First-principles data

Al$_{3}$Cu$_{3}$Ir$_{2}$ in P3m1, #156, neutral copper vacancy (next to 4 Al, 3 Cu and 4 Ir), relative to the pure elements, supercell of 32 atoms by r²SCAN (remark: doubtful: a reported test of magnetic order or of stability may not show what is said of it) -> energy of formation 0.41 eV
GaPtCa in P-6m2, #187, neutral platinum on the gallium site, relative to the pure elements, supercell of 36 atoms by SevenNet-l3i5 (machine-learned potential) (remark: doubtful: it relaxed to a cell whose proportions differ from the given one's by over 8%) -> energy of formation 0.26 eV
La$_{5}$Si$_{2}$Te in Fmmm, #69, neutral tellurium on the silicon site (site 1 of 2), relative to the pure elements, supercell of 32 atoms by LDA (remark: doubtful: it includes the strain energy of another functional's geometry) -> energy of formation -1.40 eV
AlGa$_{4}$Cu in I4/mcm, #140, neutral native copper interstitial, relative to the pure elements, supercell of 24 atoms by PET-OMat-S (machine-learned potential) -> energy of formation 0.30 eV
AlCu$_{2}$Ti in P2/m, #10, neutral aluminum on the copper site (next to 4 Al, 6 Cu and 2 Ti), relative to the pure elements, supercell of 36 atoms by r²SCAN -> energy of formation -0.58 eV
W$_{5}$Nb$_{2}$Ta in I4/mmm, #139, neutral niobium vacancy, relative to the pure elements, supercell of 32 atoms by GGA-PBEsol -> energy of formation 5.13 eV
V12AuGa3 in Pmmm, neutral Au-on-Ga antisite (site 1 of 2), 32-atom cell, from the pure elements by HSE06 (remark: doubtful: it includes the strain energy of another functional's geometry) -> energy of formation 0.49 eV
AgLa$_{4}$Mg$_{3}$ in P4/mmm, #123, neutral lanthanum vacancy (8-fold site), relative to the pure elements, supercell of 32 atoms by MACE-MPA-0 (machine-learned potential) -> energy of formation 1.57 eV
Ir$_{7}$Y$_{3}$B$_{2}$ in C2/m, #12, neutral boron vacancy, relative to the pure elements, supercell of 36 atoms by GGA-PBEsol -> energy of formation 1.70 eV
Pt$_{2}$Sn$_{3}$S$_{8}$Se$_{2}$ in P3m1, #156, neutral sulfur vacancy (site 4 of 8), relative to the pure elements, supercell of 60 atoms by rVV10 -> energy of formation 2.19 eV
RhIr$_{2}$Cr in Amm2, #38, neutral interstitial hydrogen atom, relative to the pure elements, supercell of 32 atoms by MACE-MPA-0 (machine-learned potential) -> energy of formation 0.27 eV
Sn$_{3}$Mg$_{4}$Ba$_{2}$Sb in P-4m2, #115, neutral antimony vacancy, relative to the pure elements, supercell of 40 atoms by HSE06 (remark: doubtful: it includes the strain energy of another functional's geometry) -> energy of formation 1.52 eV
Sn$_{3}$La$_{4}$ in I-43d, #220, neutral interstitial carbon atom, 28-atom host supercell, Sn-rich regime by r2SCAN+SOC (remark: doubtful: it includes the strain energy of another functional's geometry) -> energy of formation 1.63 eV
WGeAs in C2/m, #12, neutral native germanium interstitial, relative to the pure elements, supercell of 36 atoms by BEEF-vdW (remark: doubtful: it includes the strain energy of another functional's geometry) -> energy of formation 4.55 eV
Sn$_{2}$TaSSe$_{5}$ in P3m1, #156, neutral sulfur on the selenium site (site 5 of 5), relative to the pure elements, supercell of 36 atoms by r2SCAN+rVV10 -> energy of formation -0.37 eV
PdRhCa$_{2}$N in P4/mmm, #123, neutral palladium vacancy, relative to the pure elements, supercell of 40 atoms by PET-OMat-S (machine-learned potential) -> energy of formation 0.54 eV